Calculated properties

| Crystal | Space group | Method | Result |
|---|---|---|---|
| Ag9 La11 Rh4 | Cmmm | DFT-r2SCAN | plasma frequency 2.26 eV; rms Fermi velocity 2.30 ×10⁵ m/s; resistivity times mean free path 24.9 ×10⁻¹⁶ Ω m²; lowest plasma frequency 1.72 eV; highest plasma frequency 2.86 eV; resistivity times mean free path along best axis 15.9 ×10⁻¹⁶ Ω m² |
| LiCdZnF6 | P42nm | DFT-r2SCAN | plasma frequency 1.39 eV; rms Fermi velocity 1.91 ×10⁵ m/s; resistivity times mean free path 49.0 ×10⁻¹⁶ Ω m²; lowest plasma frequency 0.39 eV; highest plasma frequency 1.68 eV; resistivity times mean free path along best axis 33.7 ×10⁻¹⁶ Ω m² |
| Mn2B3 | Cmcm | DFT-r2SCAN | plasma frequency 2.84 eV; rms Fermi velocity 2.36 ×10⁵ m/s; resistivity times mean free path 15.6 ×10⁻¹⁶ Ω m²; lowest plasma frequency 2.45 eV; highest plasma frequency 3.10 eV; resistivity times mean free path along best axis 13.3 ×10⁻¹⁶ Ω m² |
| In4 Mg4 Zn1 | I4/mmm | DFT-r2SCAN | plasma frequency 7.55 eV; rms Fermi velocity 11.2 ×10⁵ m/s; resistivity times mean free path 10.3 ×10⁻¹⁶ Ω m²; lowest plasma frequency 7.33 eV; highest plasma frequency 7.98 eV; resistivity times mean free path along best axis 9.10 ×10⁻¹⁶ Ω m² |
| YPt6Cu | P4/mmm | DFT-r2SCAN | plasma frequency 4.90 eV; rms Fermi velocity 3.81 ×10⁵ m/s; resistivity times mean free path 8.61 ×10⁻¹⁶ Ω m²; lowest plasma frequency 4.62 eV; highest plasma frequency 5.03 eV; resistivity times mean free path along best axis 8.34 ×10⁻¹⁶ Ω m² |
| Sr3Au8Ga3 | C2/m | DFT-r2SCAN | plasma frequency 3.99 eV; rms Fermi velocity 5.67 ×10⁵ m/s; resistivity times mean free path 19.5 ×10⁻¹⁶ Ω m²; lowest plasma frequency 3.39 eV; highest plasma frequency 4.77 eV; resistivity times mean free path along best axis 13.6 ×10⁻¹⁶ Ω m² |
| C1 Tc2 | P6₃/mmc | DFT-r2SCAN | plasma frequency 6.09 eV; rms Fermi velocity 7.07 ×10⁵ m/s; resistivity times mean free path 9.69 ×10⁻¹⁶ Ω m²; lowest plasma frequency 4.94 eV; highest plasma frequency 7.91 eV; resistivity times mean free path along best axis 5.99 ×10⁻¹⁶ Ω m² |
| Ag2 In3 Sr1 | C2/m | DFT-r2SCAN | plasma frequency 4.24 eV; rms Fermi velocity 7.24 ×10⁵ m/s; resistivity times mean free path 20.9 ×10⁻¹⁶ Ω m²; lowest plasma frequency 2.94 eV; highest plasma frequency 5.23 eV; resistivity times mean free path along best axis 13.8 ×10⁻¹⁶ Ω m² |
| Ba2 Pt1 Rh1 | Amm2 | DFT-r2SCAN | plasma frequency 3.14 eV; rms Fermi velocity 4.86 ×10⁵ m/s; resistivity times mean free path 24.7 ×10⁻¹⁶ Ω m²; lowest plasma frequency 1.93 eV; highest plasma frequency 4.56 eV; resistivity times mean free path along best axis 11.4 ×10⁻¹⁶ Ω m² |
| Cd1 Rh1 Tb4 | F4̄3m | DFT-r2SCAN | plasma frequency 1.73 eV; rms Fermi velocity 2.06 ×10⁵ m/s; resistivity times mean free path 36.9 ×10⁻¹⁶ Ω m² |
| Ca4ZnGa2 | R-3m | DFT-r2SCAN | plasma frequency 2.63 eV; rms Fermi velocity 3.19 ×10⁵ m/s; resistivity times mean free path 25.6 ×10⁻¹⁶ Ω m²; lowest plasma frequency 2.53 eV; highest plasma frequency 2.68 eV; resistivity times mean free path along best axis 24.9 ×10⁻¹⁶ Ω m² |
| C3 W2 Y2 | C2/m | DFT-r2SCAN | plasma frequency 2.90 eV; rms Fermi velocity 3.64 ×10⁵ m/s; resistivity times mean free path 22.8 ×10⁻¹⁶ Ω m²; lowest plasma frequency 2.44 eV; highest plasma frequency 3.15 eV; resistivity times mean free path along best axis 19.6 ×10⁻¹⁶ Ω m² |
| Mg2 Pt2 Rh1 Sc5 | P4/mbm | DFT-r2SCAN | plasma frequency 2.50 eV; rms Fermi velocity 2.78 ×10⁵ m/s; resistivity times mean free path 24.1 ×10⁻¹⁶ Ω m²; lowest plasma frequency 2.12 eV; highest plasma frequency 3.12 eV; resistivity times mean free path along best axis 18.2 ×10⁻¹⁶ Ω m² |
| Ba3 Ge2 In4 | C2/m | DFT-r2SCAN | plasma frequency 2.22 eV; rms Fermi velocity 4.22 ×10⁵ m/s; resistivity times mean free path 44.3 ×10⁻¹⁶ Ω m²; lowest plasma frequency 1.93 eV; highest plasma frequency 2.42 eV; resistivity times mean free path along best axis 36.6 ×10⁻¹⁶ Ω m² |
| Cu1 Pt1 Rh1 Sn1 | F4̄3m | DFT-r2SCAN | plasma frequency 5.69 eV; rms Fermi velocity 5.14 ×10⁵ m/s; resistivity times mean free path 9.52 ×10⁻¹⁶ Ω m² |
| Ba2 Pd17 | R3̄m | DFT-r2SCAN | plasma frequency 2.37 eV; rms Fermi velocity 1.77 ×10⁵ m/s; resistivity times mean free path 17.7 ×10⁻¹⁶ Ω m²; lowest plasma frequency 2.22 eV; highest plasma frequency 2.43 eV; resistivity times mean free path along best axis 17.3 ×10⁻¹⁶ Ω m² |